Simulation summary

rock-salt zinc monoxide (#225), (110)-oriented surface, 10.7 Å thick film by WC (remark: doubtful: it includes the strain energy of another functional's geometry) => surface energy σ 1.63 J m-2
tantalum niobium carbide TaNbC (#156), (11-20)-oriented surface, 6.2 Å thick film by PET-MAD-S 1.6 (machine-learned potential) => surface energy σ 3.59 J m-2
LaRu3SiSb (P-6m2), (11-20) surface, 11.5 Å film by PET-OMat-S (machine-learned potential) => surface energy σ 1.37 J m-2
AgTaS3 (Cmcm), (110) surface, 9.7 Å film by PBEsol => surface energy σ 0.90 J m-2
C2HfSi (#156), (11-20)-oriented surface, 8.3 Å thick film by PBE => surface energy σ 1.45 J m-2
zirconium(IV) oxide (#29), (100)-oriented surface, 5.3 Å thick film by PBE (remark: doubtful: it includes the strain energy of another functional's geometry) => surface energy σ 0.99 J m-2; vs observed: ZrO2 (amorphous): mean surface energy = 0.7 J/m² (surface enthalpy, derived from calorimetric data)
Sc-V compound Sc2V (#187), (11-20)-oriented surface, 4.7 Å thick film by PBEsol => surface energy σ 1.49 J m-2
tungsten titanium carbide WTi3C4 (#166), (11-20)-oriented surface, 4.6 Å thick film by PBE => surface energy σ 3.42 J m-2
ilmenite-type zinc metagermanate (#148), (11-20)-oriented surface, 10.1 Å thick film by LDA (remark: doubtful: it includes the strain energy of another functional's geometry) => surface energy σ 1.65 J m-2
Nb-Mn compound NbMn (#166), (10-10)-oriented surface, 6.0 Å thick film by PBEsol (remark: doubtful: it includes the strain energy of another functional's geometry) => surface energy σ 2.24 J m-2
alpha-gallium sesquioxide (#167), (0001)-oriented surface, 4.5 Å thick film by SCAN (remark: doubtful: it includes the strain energy of another functional's geometry) => surface energy σ 1.36 J m-2
zinc-blende aluminium antimonide, (110)-oriented surface, 13.1 Å thick film by PET-OMat-S (machine-learned potential) => surface energy σ 0.54 J m-2
AlAsGaN (#156), (11-20)-oriented surface, 7.0 Å thick film by PBEsol => surface energy σ 0.11 J m-2
Pt2Cu3 (R-3m), (10-11) surface, 6.9 Å film by PBEsol => surface energy σ 2.10 J m-2
zinc-blende CdTe (F-43m), (110) surface, 7.0 Å film by PBE (remark: doubtful: it includes the strain energy of another functional's geometry) => surface energy σ 0.22 J m-2
scandium indium nitride Sc5InN6 (#12), (100)-oriented surface, 13.7 Å thick film by PET-OMAD-S+D3(BJ) (machine-learned potential) => surface energy σ 1.99 J m-2
CInTi2 MAX phase, (11-20)-oriented surface, 4.7 Å thick film by PBEsol => surface energy σ 2.39 J m-2
hafnium tantalum nitride HfTaN2 (#187), (11-20)-oriented surface, 6.1 Å thick film by vdW-DF2 (remark: doubtful: it includes the strain energy of another functional's geometry) => surface energy σ 1.99 J m-2
copper monoxide (#131), (101)-oriented surface, 5.1 Å thick film by PBE => surface energy σ 0.46 J m-2
thallium bismuth disulfide (#166), (11-20)-oriented surface, 4.2 Å thick film by MACE-MPA-0 (machine-learned potential) => surface energy σ 0.18 J m-2
θ-aluminum(III) oxide, (110)-oriented surface, 5.7 Å thick film by SevenNet-0 (machine-learned potential) => surface energy σ 1.38 J m-2; vs observed: Al2O3 (phase not stated): mean surface energy = 0.9 J/m²
titanium tungsten silicide TiWSi4 (#22), (110)-oriented surface, 4.0 Å thick film by PBEsol => surface energy σ 2.18 J m-2
cadmium arsenide CdAs (#61), (010)-oriented surface, 11.7 Å thick film by PBE+D3 (remark: doubtful: it includes the strain energy of another functional's geometry) => surface energy σ 0.74 J m-2
Pt-Hg-Pb compound PtHgPb4 (#97), (100)-oriented surface, 15.1 Å thick film by PET-OMat-S (machine-learned potential) => surface energy σ 0.28 J m-2
AsGa3NP (#8), (010)-oriented surface, 3.7 Å thick film by vdW-DF-cx (remark: doubtful: it includes the strain energy of another functional's geometry) => surface energy σ 0.70 J m-2
AlGa3N3P (#8), (010)-oriented surface, 8.3 Å thick film by r2SCAN+rVV10 => surface energy σ 1.08 J m-2
gallium aluminum phosphide GaAl2P3 (#44), (010)-oriented surface, 17.5 Å thick film by PET-OMAD-S (machine-learned potential) => surface energy σ 1.05 J m-2
BrI5Rb2Si (#107), (100)-oriented surface, 15.8 Å thick film by PBEsol => surface energy σ 0.08 J m-2
indium gallium arsenide InGa5As6 (#8), (010)-oriented surface, 12.2 Å thick film by PBEsol => surface energy σ 0.67 J m-2
vanadium niobium carbide VNbC2 (#166), (10-10)-oriented surface, 3.5 Å thick film by PET-MAD-S 1.6 (machine-learned potential) => surface energy σ 2.83 J m-2
LaYSc2O6 (Cm), (010) surface, 6.9 Å film by LDA (remark: doubtful: it includes the strain energy of another functional's geometry) => surface energy σ 1.40 J m-2
ordered Hf0.5Zr0.5O2 (#4), (001)-oriented surface, 10.6 Å thick film by MACE-MPA-0 (machine-learned potential) => surface energy σ 2.05 J m-2